DFT results

We ran LAK on r2SCAN geometries on an O atom (bonded to 2 In and 2 Zn; 3.74 Å from the defect) at an O vacancy (charge 0; the missing O was bonded to 3 In; nearest metals In at 1.7 Å, In at 1.9 Å, In at 2.3 Å, In at 3.1 Å and Ga at 3.3 Å) in non-crystalline In–Ga–Zn oxide with [In]:[Ga]:[Zn] = 2:1:1 (remark: such values missed their lab check; a learned potential made the glass) and found that its C_Q(¹⁷O) is 0.88 MHz.

When the conversion of surface-bound SiClOC(CH$_{3}$)(CHC(CH$_{3}$)(O)) to surface-bound SiOC(CH$_{3}$)(CHC(CH$_{3}$)(O)) plus one Cl adatom on the silicon-terminated (011) face of MnP-type RhSi (b the shortest axis, c the longest) is calculated with RPBE//rev-vdW-DF2, the barrier height from the adsorbed reactant to the transition state is 0.37 eV.

We ran DD-PBE0 on HSE06 geometries on a pair made of Ge at a substitutional site and a Si self-interstitial ($\mathrm{Ge_{Si}}$–$\mathrm{Si_{i}}$) in c-elemental silicon (charge -1, spin 1/2, about Cs symmetry, nucleus: Si with 4 Si at 2.35 to 2.37 Å, 5.24 Å from the atom with the most spin, mean of 2 alike) (remark: probably depends on the cell's size; sensitive to the k-mesh; rough, as it's sensitive to the k-mesh; the isotropic part lacks core polarization) and found that its ²⁹Si isotropic hyperfine coupling constant is -4.37 MHz and its anisotropic part b of the silicon-29 hyperfine interaction (where A∥ = a + 2b) is -1.52 MHz.

When the attack of aqueous OH⁻ that breaks the Si–Si bond of the Si cluster model SiH$_{3}$-SiH$_{3}$ (3 added explicit waters, c(etchant) = 1 mol/L, along the associative path) is calculated with LC-ωPBE-D3(BJ)/SMD//B3LYP-D4 (remark: this method missed its lab check; the change with temperature is unreliable), the log10 of the per-bond transition state theory rate in s⁻¹ at 80 °C in 1 M etchant is 3.0.

We ran LDA on r2SCAN+rVV10 geometries on a slab model of the orthorhombic Pca21 HfO$_{2}$ (011) surface (free-standing, 8 cation layers) (polar along c, each face carrying 3 HF per 37 Å² surface cell) (remark: not checked against measurements) and found that its parent-crystal ΔE vs. bulk monoclinic (P21/c) is 48.6 meV per cation.

We ran rev-vdW-DF2//r2SCAN+rVV10 on Zr(NEtMe)4 adsorbed on dried amorphous SiO2, with strained, exposed Si and 1.4 free OH per nm² (adsorbed as the whole molecule, 0.69 per square nanometre) (remark: the same calculation in r2SCAN+rVV10 missed its lab check; one small patch, and a learned potential made the glass; the surface is metastable, as it has a lower form; at best metastable, as a reacted form is lower in r2SCAN+rVV10) and found that its adsorption energy E$_{ads}$ (negative = exothermic) is -2.54 eV.

When MoO$_{2}$(CH$_{3}$)Cl* + H* → MoO$_{2}$Cl* + CH$_{4}$* on Mo(321) is calculated with RPBE//rev-vdW-DF2 (remark: this method puts whole depositions too far uphill), the energy of reaction with all species adsorbed separately is -0.02 eV.

We ran r2SCAN+rVV10//rev-vdW-DF2 on the surface reaction Ir(CH$_{2}$CHCH$_{2}$)(CO)_ads → Ir(CO)_ads + CH$_{2}$CHCH$_{2}$_ads over Ir(111) (remark: the same calculation in rev-vdW-DF2 missed its lab check) and found that its barrier height from the adsorbed reactant to the transition state is 0.61 eV.

We ran ωB97M(2)//PBE0-D3(BJ) on the gas-phase reaction WO2Cl → WO2 + Cl and found that its reaction enthalpy at 298 K is 467.0 kJ mol⁻¹.

We ran RPBE on an Ti(0001) substrate with a pseudomorphic Pd coating (remark: the same calculation in r2SCAN+rVV10 missed its lab check on wetting; the slab's magnetism may be an artefact; this method wrongly makes the bulk metal magnetic) and found that its formation energy per atom of monolayer 1 relative to the unstrained bulk metal (negative = wetting) is -1.29 eV, its formation energy per atom of monolayer 2 relative to the unstrained bulk metal is 0.28 eV, its formation energy per atom of monolayer 3 relative to the unstrained bulk metal is 0.11 eV and its energy per unit area to cover the bare substrate with one monolayer taken from the bulk metal is -2.72 J/m2.

We ran ωB97M-V//ωB97X-D3(BJ) on the gas-phase ion-pair formation e⁻ + Al(iBu)3 → Al(iBu)2⁻ + iBu⁺ (rearranged) + e⁻ (remark: not checked against measurements) and found that its thermodynamic threshold (T = 0 K) is 8.75 eV.

When amorphous indium gallium zinc oxide (In:Ga:Zn = 2:2:1 in atomic ratio) with interstitial hydrogen (number of atoms: 168, sample index: 5) is calculated with r²SCAN (remark: a learned potential made the glass; not checked against measurements), the average relative energy across all O sites, with the most stable configuration found as zero, charge +1 is 0.97 eV and the standard deviation of the energy over all O sites, charge +1 is 0.43 eV.

We ran r2SCAN+rVV10 on W_4 cluster adsorbed on Ru(0001) (without surface reaction) (remark: this method missed its lab check) and found that its energy of the heaped or upright form less the flat-lying form is 0.60 eV.

We ran HSE on a Si self-interstitial ($\mathrm{Si_{i}}$) in 4H-carborundum [P6$_{3}$mc] (spin state with total moment 0 μB for defect charge +4 and 1 μB for defect charge +3, metastable form of the defect at charge +3) (remark: one charge is never the lowest (negative U); an unsure charge correction) and found that its ΔQ (+4/+3) is 0.62 amu^½ Å and its maximum atomic displacement between charge states +4 and +3 is 0.04 Å.

We ran RPBE//r2SCAN+rVV10 on the reaction O-SiMe3* + AlMe3 → O-AlMe2* + SiMe4 (inhibitor's displacement; following O-H* + SiMe3(NMe2) → O-SiMe3* + HNMe2; the grafted Si is bonded to one O of the surface) on α-Al$_{2}$O$_{3}$(0001), hydroxylated, 15.3 bridging OH groups/nm² (lateral cell area of 1.37 nm²) (remark: not checked against measurements) and found that its reactant adsorption energy (negative if bound) is 0.90 eV and its energy of reaction from isolated reactants to isolated products, at the best site identified is -1.53 eV.

When CuO(g) + e⁻ → Cu(g) + O⁻(g) is calculated with B2GP-PLYP-D3(BJ)//ωB97X-D3(BJ) (remark: not checked against measurements), the thermodynamic threshold (T = 0 K) is 1.31 eV.